DFT results

At the transition-state theory on r2SCAN+rVV10 level, the reaction Ta(NtBu)(NMe2)3 → Ta(NtBu)(NMe2)2* + NMe2* (Ta(NtBu)(NMe2)3 = (tert-butylimido)tris(dimethylamido)tantalum) at a full inhibitor layer of butanethiol (bound by BuSH → C4H9* + S* + ½ H2; 2.7 per nm²), less one molecule per cell, on clean (110) surface of tungsten (A = 1.48 nm², P = 10 Pa) (remark: not checked against measurements; a higher saddle may lie on the way; the inhibitors move aside, over an unknown barrier; with estimated vibrations) shows a log₁₀ of the Arrhenius prefactor for the surface reaction starting from the adsorbed state, in s⁻¹, at 250 °C of 13.1 and a log k (base 10, k in s⁻¹) for the surface reaction from the adsorbed state at 250 °C of 9.9.
According to r2SCAN+rVV10, Rh(111) with Ir in a quarter of its top layer (remark: the slab's magnetism may be an artefact; the added element's arrangement is assumed) has a work function φ of 5.34 eV.
According to scalar-relativistic r2SCAN, an isolated pair of neutral Pd and Xe atoms (lowest electronic state found, the interaction energy over the bare nuclei's repulsion) (remark: not checked against measurements) has a screening function at an interatomic distance of 2.4 Å of -3.57e-05.
At the scalar-relativistic r2SCAN level, an isolated pair of neutral Al and Si atoms (lowest electronic state found, classical scattering by the repulsive part of the potential, Si striking Al at rest, by laboratory energy) (remark: not checked against measurements) shows a nuclear stopping cross-section Sn(E) at E = 204 eV of 271 eV Å², a nuclear stopping cross-section Sn(E) at E = 612 eV of 433 eV Å², a nuclear stopping cross-section Sn(E) at E = 2041 eV of 657 eV Å² and a nuclear stopping cross-section Sn(E) at E = 6123 eV of 774 eV Å².
At the HSE06-D3(BJ)//r2SCAN+rVV10 level, the etch step *TiF + HF(g) → *TiF-F + H (on 1 O) (HF splitting its H-F bond; once the site has reacted with 1 HF) on TiO₂ termination of the clean tetragonal SrTiO₃(001) surface (surface unit cell of 1.21 nm²) (remark: not checked against measurements; a surface atom is also pulled from its site) shows a product energy with respect to the separated reactants of -0.85 eV.
According to r2SCAN on HSE06 geometries, a C_O-F_O pair in beta-Ga₂O₃ (charge 0, spin 1/2, on the O site with 3 Ga at a mean 1.91 Å and the O site with 3 Ga at a mean 1.87 Å, about C1 symmetry, nucleus: O with 3 Ga at 1.84 to 1.95 Å, 2.81 Å from the atom with the most spin) (remark: this charge is never the stable one) has a ¹⁷O quadrupole coupling constant of 6.32 MHz and a N↑ − N↓ in the atom's Voronoi cell of 0.047 electrons.
At the LAK + Boltzmann transport with a constant mean free path level, hafnium phosphide (HfP₂) in Pnma, No. 62 (geometry optimized at the r²SCAN level, axis convention b < a < c) (remark: the same calculation in r2SCAN missed its lab check; the mean Hall coefficient's sign depends on the scattering that is assumed; so anisotropic that a polycrystal's value can lie far from the mean) shows a low-field Hall coefficient R0 for H ∥ a at T = 295 K of 34.4 ×10⁻¹⁰ m³/C, an ordinary low-field Hall coefficient RH for B ∥ b at 295 K (negative for electrons) of -30.9 ×10⁻¹⁰ m³/C, a RH (ordinary, B → 0, B ∥ c, T = 295 K, negative if electron-like) of 11.8 ×10⁻¹⁰ m³/C and a direction-averaged ordinary low-field Hall coefficient RH at 295 K (negative for electrons) of 5.09 ×10⁻¹⁰ m³/C.
According to DFT-r2SCAN, cleavage fracture on (101̄1) planes in N₄Si₃ in P6₃/m, No. 176 (β-Si3N4-type structure, cut between atomic planes 0.26 Å apart, with N outermost on both sides) (remark: on a k-mesh that may miss the band edges) has a calculated Eg (rigid opening δ = 1.4 Å) of 0.72 eV, a calculated Eg (rigid opening δ = 1.9 Å) of 0.20 eV, a calculated Eg (rigid opening δ = 2.6 Å) of 0.24 eV and a calculated Eg (rigid opening δ = 3.6 Å) of 0.27 eV.
At the harmonic transition-state theory on r2SCAN+rVV10//rev-vdW-DF2 level, the surface reaction Si₂H₆(a) → SiH₃SiH₂(a) + H(a) on the Si termination of TiSi(210) (unit cell axes b < c < a) (remark: the same calculation in rev-vdW-DF2 missed its lab check on barriers; an adsorbate has partly split; the barrier may be far too high, as the path may not begin at the reactant's lowest pose) shows a 200 °C forward rate constant, log10(k/s⁻¹) of 8.3, a 300 °C forward rate constant, log10(k/s⁻¹) of 9.3 and a 400 °C forward rate constant, log10(k/s⁻¹) of 10.0.
According to HSE06 on r2SCAN geometries, an O atom (bonded to 3 Ga; 3.89 Å from the defect) at interstitial H (charge +1; as a hydroxyl; nearest metals Ga at 2.3 Å, Ga at 2.4 Å, Zn at 2.4 Å, Ga at 2.7 Å and Ga at 2.8 Å) in non-crystalline Ga-Zn oxide of metal composition Ga:Zn = 5:1 (remark: such values missed their lab check; a learned potential made the glass) has a NQCC C_Q for ¹⁷O of 6.30 MHz.
According to PBE0-D4//rev-vdW-DF2, solid Nb(acac)(OMe)2Cl2 (molecular crystal, SG P21/c, 4 f.u./primitive cell) (remark: the same calculation in rev-vdW-DF2 missed its lab check on differences between like compounds) has a static-lattice sublimation energy of 106.1 kJ/mol, an approximate solid-to-gas enthalpy change at 298 K (static energy change − 2RT) of 101.1 kJ/mol and a D4 term of the sublimation energy excluding zero-point and thermal effects of 91.0 kJ/mol.
According to HSE06 on r2SCAN geometries, an O atom (bonded to 1 Ga and 2 Zn; to 1 Ga and 3 Zn without the defect; 3.55 Å from the defect) at interstitial H (charge +1; as a hydroxyl; nearest metals In at 2.5 Å, Zn at 2.6 Å, Zn at 2.8 Å, Ga at 2.9 Å and Zn at 3.2 Å) in low-density amorphous InGaZnO₄ (5.53 g/cm³) (remark: such values missed their lab check; a learned potential made the glass; the sign means little, as η is near 1) has a NQCC C_Q for ¹⁷O of 3.30 MHz.
At the PBE0-D3(BJ) on r2SCAN+rVV10 geometries level, one Kr atom in amorphous hydrogenated silicon carbonitride (a-SiCN:H) containing 21 at.% hydrogen (Si₄₆N₃₂C₂₆H₂₈ model) (at the minimum-energy site of one simulation cell, centre 2.54 Å from the closest atom of the guest-free glass, closest contact Kr···H = 2.60 Å) (remark: not checked against measurements; the glass is a bond-switching model) shows an insertion energy (from the gas phase, negative when bound) of -0.35 eV.
According to r2SCAN + SOC, nickel indium sulfide (Ni₃In₂S₂) in R3̄m, No. 166 (r²SCAN geometry) has a ballistic-limit conductance per cross-sectional area, current crossing the (0001) plane of 0.266 ×10¹⁵ S/m², a ballistic-limit conductance per cross-sectional area, current crossing the (101̄0) plane of 0.409 ×10¹⁵ S/m², a ballistic-limit conductance per cross-sectional area, current crossing the (112̄0) plane of 0.417 ×10¹⁵ S/m² and a ballistic-limit conductance per cross-sectional area, current crossing the (101̄1) plane of 0.404 ×10¹⁵ S/m².
According to transition-state theory on optB88-vdW//r2SCAN+rVV10, the reaction NMe3 → C3H8N* + H* (by C-H scission; NMe3 = trimethylamine) on clean (111) surface of copper (A = 0.88 nm², P = 10 Pa) (remark: r2SCAN+rVV10 missed its lab check on sticking probabilities; assumes that the H is carried off) has a common logarithm of the net per-site reaction rate in s⁻¹ at 150 °C, competition from other reactions ignored of -1.4, a common logarithm of the net per-site reaction rate in s⁻¹ at 250 °C, competition from other reactions ignored of -0.9, a common logarithm of the net per-site reaction rate in s⁻¹ at 350 °C, competition from other reactions ignored of -0.6 and a common logarithm of the net per-site reaction rate in s⁻¹ at 450 °C, competition from other reactions ignored of -0.3.
According to HISS, molecular N₂ trapped interstitially in an amorphous In/Ga/Zn oxide, In:Ga:Zn = 3:1:2 (next to a void, where at charge 0 it settles as molecular N₂, both N atoms lacking metal bonds, Fermi level at the bottom of the conduction band, N₂ gas as the reference state) (remark: a learned potential made the glass; not checked against measurements; without dispersion; one site in one model) has a formation energy of the defect in the 0 charge state of 0.77 eV.
According to PBE0-D3(BJ)/SMD//B3LYP-D4 with no outer waters, the aqueous half-reaction [Pt(OH)6]²⁻ + 2 H⁺ + 2 e⁻ ⇌ [Pt(OH)4]²⁻ + 2 H2O (remark: the same calculation in ωB97M-V/SMD missed its lab check; the method's mean absolute error on like measurements is 0.38 V) has a standard reduction potential vs. SHE of 0.80 V.
According to PBE0-D3(BJ)//ωB97X-D3(BJ), the gas-phase ligand exchange Rh(Me-amd)(CO)2 + BH3 → RhH(CO)2 + BH2N(C(CH3)(NCH3))(CH3) (Me-amd: N,N'-dimethylacetamidinate) (remark: not checked against measurements) has an enthalpy of reaction at 298 K of -25.1 kJ/mol.
At the ωB97M-V/SMD//B3LYP-D4 with no outer waters level, the [Ru(NH₃)₅(H₂O)]3+ cation in aqueous media (octahedral, S = 1/2) shows a lowest Wiberg bond order from Ru to ammonia of 0.41, a highest Wiberg bond order from Ru to ammonia of 0.48 and a Ru–O(water) Wiberg bond order of 0.34.
According to DD-PBE0, interstitial O in amorphous Ga-Zn oxide (Ga:Zn = 1:2) (at a site where it rests at charge 0 as a peroxide ion, with O bonded to Ga at 1.95 Å, Zn at 2.07 Å, Zn at 2.25 Å, and O bonded to Zn at 2.07 Å, Zn at 2.09 Å) (remark: a learned potential made the glass; not checked against measurements, and a related check on crystals missed; a single hole may be bound too weakly; one site in one model) has an effective electron–electron correlation energy U of -0.23 eV.
At the PBE0-D3(BJ)//ωB97X-D3(BJ) level, the gas-phase dissociative ionization e⁻ + GaMe3(PMe3) → GaMe2(PMe3)⁺ + CH3 + 2 e⁻ (remark: not checked against measurements) shows a 0 K thermochemical threshold energy of 7.75 eV.
At the optB88-vdW//rev-vdW-DF2 level, Ni(EtCp) adsorbed on Ni(111) (remark: the same calculation in rev-vdW-DF2 missed its lab check) shows an E_form (ref. Ni(s), CH₄(g), H₂(g)) of 6.02 eV.
At the DFT-r2SCAN level, wurtzite GaN doped with 25% Sc on the cation sites (ε = +2% (biaxial), (0001) film, Ga₃₆Sc₁₂N₄₈ SQS supercell, collective wurtzite-to-wurtzite inversion via the layered-hexagonal geometry) shows a ferroelectric polarization Ps along c, half of the total reversal 2P_s of 111.8 μC/cm2.
According to ωB97M-V//r2SCAN+rVV10, (cyclopentadienyl)tris(dimethylamido)hafnium adsorbed on a full inhibitor layer of bis(dimethylamino)dimethylsilane (bound by SiMe2(NMe2)2 + H* → SiC4H12N* + C2H7N; 2.1 per nm²) on amorphous SiO₂ surface bearing 4.1 OH groups per nm² (1.45 nm² surface unit cell) (remark: not checked against measurements; one patch of a glass that a learned potential made; the slab has a lower form) has an E_ads of the molecule (negative = bound) of -0.93 eV.